PBE0-D3(BJ) predicts that the gas-phase reaction Rh(acac)(chd) → Rh(acac) + chd (acac: acetylacetonato, chd: 1,3-cyclohexadiene) has a shortest Rh-C distance to the leaving ligand in the reactant of 2.062 Å, a longest Rh-C distance to the leaving ligand in the reactant of 2.113 Å, a total Wiberg-Mayer bond order to the leaving ligand of 1.99, a Bader charge on the leaving ligand in the reactant of -0.05 e and an electronic dissociation energy to unrelaxed fragments of 466 kJ/mol. PBE0-D3(BJ) predicts that the gas-phase reaction Rh(C5Me5)(chd) → Rh(chd) + C5Me5 (chd: 1,3-cyclohexadiene) has a shortest Rh-C distance to the leaving ligand in the reactant of 2.191 Å, a longest Rh-C distance to the leaving ligand in the reactant of 2.258 Å, a total Wiberg-Mayer bond order to the leaving ligand of 1.14, a Bader charge on the leaving ligand in the reactant of -0.19 e and an electronic dissociation energy to unrelaxed fragments of 481 kJ/mol.